Simulation summary

MACE-MPA-0 (machine-learned potential) gives a substitutional iron impurity at the copper site in fluorite-type Al2Cu (1/8 substitution) a substitution energy E_sub of 0.2 eV.
rev-vdW-DF2 predicts that Cr substituting for Pt in 1T-PtSe2 [P-3m1] (1 in 9) has a substitution energy E_sub of -0.1 eV.
PBE+D3(BJ) predicts that a substitutional silicon impurity at the gallium site (site 2 of 3) in Ga3InSe4 [P3m1] (1/12 substitution) has a substitution energy E_sub of 1.6 eV.
PBE+D3(BJ) gives a substitutional cadmium impurity at the gallium site (site 4 of 4) in Ga2SSe [P3m1] (1/16 substitution) a substitution energy E_sub of 1.1 eV.
LDA gives a substitutional bismuth impurity at the tin site in SSn2Te [R-3m] (1/14 substitution) a substitution energy E_sub of 0.7 eV.
LDA predicts that Hf substituting for Nb (14-fold site) in TiNb2Mo4 [Cm] (1 in 8) (remark: doubtful: it includes the strain energy of another functional's geometry) has a substitution energy E_sub of 0.3 eV.
GGA-PBEsol predicts that a substitutional bismuth impurity at the aluminum site in Al2Ru3Y [P6/mmm] (1/12 substitution) has a substitution energy E_sub of 2.0 eV.
LDA predicts that a substitutional silicon impurity at the aluminum site in AlCGaO [P3m1] (1/9 substitution) (remark: doubtful: it includes the strain energy of another functional's geometry) has a substitution energy E_sub of 1.7 eV.
PET-OMat-S (machine-learned potential) gives a substitutional cadmium impurity at the gallium site in zinc-blende AsGa [F-43m] (1/16 substitution) a substitution energy E_sub of 0.8 eV.
vdW-DF2 predicts that a substitutional chlorine impurity at the selenium site (next to 3 Nb) in NbSe4W [P-6m2] (1/16 substitution) (remark: doubtful: it includes the strain energy of another functional's geometry) has a substitution energy E_sub of -1.5 eV.
PET-OMat-S (machine-learned potential) gives Mn substituting for W in WGeSi [I4mm] (1 in 9) a substitution energy E_sub of 0.3 eV.
r²SCAN gives a substitutional antimony impurity at the tantalum site in N3NbTaV [P3m1] (1/4 substitution) a substitution energy E_sub of 6.1 eV.
PET-OMat-S (machine-learned potential) gives a substitutional bismuth impurity at the molybdenum site in CMoN3Ti3 [Amm2] (1/4 substitution) a substitution energy E_sub of 5.4 eV.
PBE+D3(BJ) gives a substitutional germanium impurity at the gallium site (site 2 of 2) in AlGa2N3 [R3] (1/16 substitution) (remark: doubtful: it includes the strain energy of another functional's geometry) a substitution energy E_sub of 2.3 eV.
MACE-MPA-0 (machine-learned potential) predicts that a substitutional selenium impurity at the sulfur site (site 2 of 4) in 8H-SZn (1/24 substitution) has a substitution energy E_sub of 0.3 eV.
PET-OMat-S (machine-learned potential) predicts that Bi substituting for Ti in Mg2TiSiO6 [R3] (1 in 4) has a substitution energy E_sub of 7.6 eV.
SevenNet-0 (machine-learned potential) gives a substitutional arsenic impurity at the antimony site (next to 6 Te) in GeSSb2Te3 [R3m] (1/8 substitution) (remark: doubtful: it includes the strain energy of another functional's geometry) a substitution energy E_sub of 0.2 eV.
GGA-PBEsol predicts that a substitutional phosphorus impurity at the selenium site in Mn2SSe [R-3m] (1/7 substitution) has a substitution energy E_sub of 0.7 eV.
PET-OMat-S (machine-learned potential) gives Hg substituting for In (site 1 of 2) in In2Ga2Se3Te [P3m1] (1 in 8) (remark: doubtful: it includes the strain energy of another functional's geometry) a substitution energy E_sub of 1.1 eV.
PBE+D3(BJ) gives a substitutional silver impurity at the zinc site in MgSe2Zn [R3m] (1/7 substitution) (remark: doubtful: it includes the strain energy of another functional's geometry) a substitution energy E_sub of 2.1 eV.
r²SCAN predicts that a substitutional yttrium impurity at the lanthanum site in rhombohedral AlLaO3 [R-3c] (1/8 substitution) (remark: doubtful: it includes the strain energy of another functional's geometry) has a substitution energy E_sub of 0.3 eV.
GGA-PBE predicts that N substituting for C in TiMoC [P3m1] (1 in 9) has a substitution energy E_sub of -1.3 eV.
LDA predicts that a substitutional gallium impurity at the platinum site in K2PtS2 [C2/m] (1/7 substitution) has a substitution energy E_sub of 1.1 eV.
SevenNet-0 (machine-learned potential) predicts that a substitutional boron impurity at the carbon site (site 2 of 2) in AlC4Nb6Si [P-6m2] (1/16 substitution) has a substitution energy E_sub of 0.0 eV.